First-principles data

formula & space group & case & theory & electron affinity (EA) [eV] \\
\hline
hexagonal PuH$_{3}$ & P6$_{3}$/mmc & (10$\bar{1}$0) slab, a half-occupied layer of H termination above PuH$_{2}$, from the bulk band edges & DFT-r2SCAN & 3.8 \\
triple perovskite Ba$_{3}$CoNb$_{2}$O$_{9}$ & - & (10$\bar{1}$1) slab, a half-occupied layer of CoO$_{2}$ termination above BaO, from the bulk band edges & DFT-HSE06 & 2.2 \\
Na$_{3}$MgHP$_{2}$O$_{8}$ & P$\bar{1}$ & (101) slab, a half-occupied layer of NaH termination above NaO, from the bulk band edges & DFT-HSE06 & -0.2 \\
cesium magnesium bromide & No. 194 & (10$\bar{1}$0) facet, outermost layer CsBr, subsurface 2 Br, from the bulk band edges & DFT-HSE06 & 1.0 \\
anti-Ruddlesden–Popper Ca4As2O & I4/mmm & (101) surface, ending in Ca over As, from the bulk band edges & DFT-HSE06 & 1.3 \\
MnCr$_{2}$O$_{4}$ & Fd$\bar{3}$m & (100) slab, a half-occupied layer of Mn termination above 2 O, from the bulk band edges & DFT-HSE06 & 1.5 \\
delafossite CuInO$_{2}$ & R$\bar{3}$m & (01$\bar{1}$5) slab, a half-occupied layer of Cu termination above InO$_{2}$, from the bulk band edges & DFT-HSE06 & 3.7 \\
CdZnTe$_{2}$ & I$\bar{4}$2d & (102) slab, Te termination above Cd$_{2}$Zn$_{2}$Te$_{2}$, from the bulk band edges & r2SCAN+rVV10 & 4.0 \\